Calculated properties

Within HSE06 ΔSCF on r²SCAN+rVV10 geometries, a C atom (bonded to H, O and 2 C) of intact adsorbed AlMe2(OiPr) on clean m-ZrO2(-111) (adsorbed at an areal density of 0.75/nm²) (remark: its lab check passed, but had no case like this) is found to have a core-level C 1s binding energy (from the vacuum level of the adsorbate-free surface, calibrated to one measured line) of 291.64 eV.

Within r²SCAN+rVV10, the reaction Cu(acac)2 → Cu(acac)* + acac* (dissociative adsorption) on bare Pt(111) surface (A = 1.07 nm² per surface cell) (remark: crowded by its periodic images; its electronic state is in doubt; the saddle covers only a later part of the step) is found to have a Bader charge of the reacting Cu atom at the transition state of 0.77 e.

crystalline AlAs (F-43m) containing 6.25 Ge_Al impurities per hundred Al sites (1.4×10²¹ cm⁻³) (periodic neutral impurities, r2SCAN lattice of the undoped host, spin-orbit coupling neglected) was studied in HSE06 on r²SCAN geometries (remark: not checked against measurements; one dopant per cell can't show mixed charge states), where its number of free carriers per dopant in the host's bands equals 0.00.

Within LAK on r²SCAN geometries, GaAs (F-43m) with Hg on 6.25% of the Ga sites (1.4×10²¹ cm⁻³) (periodic array of neutral dopants, at the undoped r2SCAN lattice, no spin-orbit coupling) (remark: not checked against measurements) is found to have an energy of the conduction valley at L relative to the band edge (undoped host) of 0.276 eV and a change on doping in the energy of the conduction valley at L relative to the band edge of 0.027 eV.

Within r²SCAN+rVV10, the band of the O-H stretch of weakly hydrogen-bonded OH bonded to three La (the higher in wavenumber of 2 such; 2 modes per cell) at the reacting site before the step O-H* + HfCl4 → O-HfCl3* + HCl on hydroxylated hexagonal La2O3(0001), with 10.0 OH per nm² (1.2 nm² cell) (remark: such values missed their lab check in r2SCAN+rVV10; one of several forms of this termination) is found to have a harmonic wavenumber of the band's lowest mode of 3780 cm-1 and a harmonic wavenumber of the band's highest mode of 3788 cm-1.

Within HSE06 on r²SCAN geometries, an In atom (bonded to 5 O; 2.63 Å from the defect) at interstitial H (charge +1; as a hydroxyl; nearest metals Ga at 2.4 Å, In at 2.6 Å, Ga at 2.7 Å, Zn at 2.9 Å and Ga at 3.2 Å) in amorphous 1:3:2 indium-gallium-zinc oxide (remark: such values missed their lab check, which had only other elements; a learned potential made the glass) is found to have a quadrupole coupling C_Q of ¹¹⁵In of -367 MHz.

Within r²SCAN on HSE06 geometries, O on C's site next to O on C's site in C (space group Fd-3m) (charge -1, spin 1/2, about Cs symmetry, nucleus: C with 4 C at 1.49 to 1.55 Å, 1.49 Å from the atom with the most spin) is found to have a net spin on the atom (in its Voronoi cell) of -0.009 electrons.

Within ωB97M-V/SMD//B3LYP-D4, the second transition state in the aqueous cleavage of the Si-N bond of Si(OSi(OH)3)(OH)2-NHSiH3 (a cluster model of nitride with silica on it) by HF2⁻ with NH4⁺ (3 further explicit waters, etchant at 1 mol/L, its parts already together, associative path; at this point: Si-N breaks) is found to have a Si-N Wiberg bond order (bond to the leaving group) of 0.20, an intrinsic atomic orbital charge on the central Si of 1.94 e and an intrinsic atomic orbital charge on the leaving N of -0.97 e.